Calculations on V2MoCr intermetallic (P4/mmm, #123) with r²SCAN yield an imaginary part of the dielectric constant due to interband transitions at 0.5 eV of 47, an imaginary part of the dielectric constant due to interband transitions at 0.75 eV of 41, an imaginary part of the dielectric constant due to interband transitions at 1 eV of 38, an imaginary part of the dielectric constant due to interband transitions at 1.25 eV of 41, an imaginary part of the dielectric constant due to interband transitions at 1.5 eV of 34 and an imaginary part of the dielectric constant due to interband transitions at 2 eV of 33.
Calculations on C8H4N2S2 (P21/c, #14) with r²SCAN+rVV10 yield an enthalpy of formation of 0.08 eV atom⁻¹.
With r²SCAN, we obtain for Pd3Bi2As (Cmc21) a (ρλ)_max (worst transport axis) of 29.0 ×10⁻¹⁶ Ω m².
Calculations on CsAgPu2S4 (cesium silver plutonium sulfide) (Cmcm, #63) with r²SCAN+rVV10 yield an enthalpy of formation of -1.68 eV atom⁻¹.
With r²SCAN+rVV10, we obtain for KIBrF (R3m, #160) an E_above_hull of 59 meV per atom, a cohesive energy per atom of 2.67 eV atom⁻¹, a ρ of 3.42 g/cm3 and a formation energy per atom including spin-orbit coupling of -1.489 eV atom⁻¹.
With r²SCAN, we obtain for Ca2IrGa2 intermetallic (C2/c, #15) a Ga quadrupolar coupling constant CQ (absolute value) of 44.9 MHz and a highest Ga NQR frequency of 23.7 MHz.
With r²SCAN+rVV10, we obtain for AgMnP2Se6 (C2, #5) an occupation n_4d per Ag atom of 9.8, a barycentre of the filled part of the Ag 4d band referenced to the Fermi energy of -3.62 eV, an occupation n_3d per Mn atom of 5.3, a barycentre of the filled part of the Mn 3d band referenced to the Fermi energy of -3.33 eV, an occupation n_3p per P atom of 3.0 and an occupation n_4p per Se atom of 4.5.
Calculations on Cs2RbCrO4 (cesium rubidium chromium oxide) (C2, #5) with r²SCAN+U yield an average Bader volume of Cs of 36.6 Å³, an average Bader volume of Rb of 27.9 Å³, an average Bader volume of Cr of 7.9 Å³ and an average Bader volume of O of 18.6 Å³.